Simulation summary

Q: What does r2SCAN give for Hf4MoAl3 in P4/mmm?
A: The formation enthalpy is -0.30 eV per atom.